Computed values

With r2SCAN (on a learned potential's structures, which DFT didn't relax again where its forces were small, with any size correction from that potential's own relaxations), we obtain for LiMg3 in Fm-3m, No. 225 (ion: H, by: interstitial, directions: 3) a migration energy Em for 3D diffusion of H_i of 0.08 eV.